Computed values

According to DFT (r2SCAN), a zinc substitutional on palladium (ZnPd) in BaPdNiGa intermetallic [No. 160] (1 in 8) has a N(E) within ~0.4 eV of EF of 0.537 states/eV per atom.